compound, space group, system, functional, remark, calculated bandgap energy [eV], measured
rhombohedral CrCdSe2, #160, -, DFT-LDA, -, 0.00, -
B11 AgTi, -, "under biaxial strain of +1.6% in the (110) plane, other dimensions fixed", r²SCAN, -, 0.00, -
rhombohedral ordered In0.5Al1.5O3, #146, keeping the GaAl3O6 lattice, BLYP, -, 3.97, -
trigonal ordered AlP0.5As0.5, #156, "under biaxial strain of +3% in the (0001) plane, other dimensions fixed", HSE06@PBE, -, 2.18, -
orthorhombic lead fluoride, #19, keeping the SnF2 lattice, HSE06@PBE, -, 5.50, "unstrained PbF2 (CaF2 type, Fm-3m): band gap = 5.0 eV (approximate)"
tetragonal LiKH2Se2, #115, -, PBE0@PBE, -, 4.05, -
tetragonal barium orthostannate, #139, keeping the Ba2PbO4 lattice, optB88-vdW, -, 1.82, -
rock-salt tin telluride, -, -, vdW-DF-cx, doubtful: the gap is so narrow that the bands may be crossed or inverted, 0.06, "band gap = 0.3 eV (rock-salt, 0 K, direct)"